cubic Ni4HoGe12 (#204)
functional: PBE
atomic volume: 17.3 Å³/atom

trigonal ordered AlAs0.5Sb0.5 (#156), in the Ga2AsSb lattice
functional: PET-OMat-S+D3(BJ) (machine-learned potential)
Hill-averaged shear modulus G_H: 31.66 GPa
modulus of elasticity (Hill average): 81.05 GPa
elastic stiffness constant C11: 107.5 GPa
elastic stiffness constant C12: 39.40 GPa
elastic stiffness constant C13: 34.28 GPa
elastic stiffness constant C33: 121.5 GPa

Bi2Te3, atomically thin sheet, biaxially strained in plane by -0.5%
functional: PBE0@PBE
calculated minimum vertical band gap: 2.437 eV

WSe2, atomically thin sheet
functional: HSE06@PBE
valence band maximum below the vacuum level: 5.23 eV